Calculations on B1 Gd3 O6 (space group Cmc21, no. 36) with PBE yield a net moment of 0.0 μB/atom.
With r2SCAN, we obtain for F15 Mg2 Mo3 (space group P2/m, no. 10) a net moment of 0.0 μB/atom.
With r2SCAN, we obtain for Li1 S2 Sb1 (space group C2/m, no. 12) a net moment of 0.0 μB/atom.
With r2SCAN, we obtain for iron(III) oxybromide (FeOBr) (space group Pmmn, no. 59) a net moment of 0.0 μB/atom.
With r2SCAN, we obtain for Al3 Mn1 Ni2 (space group P-3m1, no. 164) a net moment of 0.0 μB/atom.
With r²SCAN+rVV10, we obtain for TlBiTe2 (space group C2/m) a net moment of 0.0 μB/atom.
Calculations on Na5 O8 Ti3 (space group F222, no. 22) with r²SCAN+U (remark: the magnetic order is undecided) yield a net moment of 0.1 μB/atom.
With PBE, we obtain for Cu1 Ni1 Ti2 (space group Pmma, no. 51) a net moment of 0.0 μB/atom.
With r2SCAN, we obtain for H2 La2 O4 Ti1 (space group I4/mmm, no. 139) a net moment of 0.0 μB/atom.
Calculations on Tl2ReF6 (space group P-3m1) with r2SCAN yield a net moment of 0.0 μB/atom.
Calculations on Li1 Mo1 S1 Te1 (space group F-43m, no. 216) with r2SCAN yield a net moment of 0.0 μB/atom.
Calculations on C15 NaPt2 with rev-vdW-DF2 yield a net moment of 0.0 μB/atom.
Calculations on Br2 Cl2 Mn1 Rb1 (space group R-3, no. 148) with PBE yield a net moment of 0.7 μB/atom.
Calculations on In1 Na1 Sn2 (space group P212121, no. 19) with r2SCAN yield a net moment of 0.0 μB/atom.
Calculations on Cu3 H6 Ir1 (space group R-3c, no. 167) with r2SCAN yield a net moment of 0.0 μB/atom.
With r²SCAN+rVV10, we obtain for Fe1 P1 S4 (space group C2/m, no. 12) a net moment of 0.0 μB/atom.
With r²SCAN+U, we obtain for Gd1 O6 Ra2 W1 (space group Fm-3m, no. 225) (remark: the magnetic order is undecided) a net moment of 0.0 μB/atom.
Calculations on Cu1 H2 K1 (space group I4/mcm, no. 140) with r2SCAN yield a net moment of 0.0 μB/atom.
Calculations on Cd2 Mg2 S3 Te1 (space group Pmc21, no. 26) with r²SCAN+rVV10 yield a net moment of 0.0 μB/atom.
With r²SCAN+rVV10, we obtain for Ag5 Rb1 S3 (space group P4/nbm, no. 125) a net moment of 0.0 μB/atom.
Calculations on Sb1 Se4 Tl3 (space group I-43m, no. 217) with r²SCAN+rVV10 yield a net moment of 0.0 μB/atom.
With r2SCAN, we obtain for Na1 O4 Ti1 V1 (space group P21/m, no. 11) a net moment of 0.0 μB/atom.
With r²SCANh, we obtain for Pb2TiSnO6 (space group P4mm) a net moment of 0.0 μB/atom.
With r2SCAN, we obtain for Cs1 F6 Rb1 Sr2 (space group R3, no. 146) a net moment of 0.0 μB/atom.